{"formula": "MoN2", "sg": "P63/mmc, hexagonal", "case": "molybdenum-site tantalum (Ta_Mo), 1 out of 8", "xc": "PBE", "calculated widest gap near the Fermi level [eV]": 0.871, "calculated gap between filled and empty levels [eV]": 0.000}
{"formula": "ordered Ge0.25Si0.75", "sg": "R3m, rhombohedral", "xc": "PBEsol0", "calculated widest gap near the Fermi level [eV]": 1.706, "calculated gap between filled and empty levels [eV]": 1.706}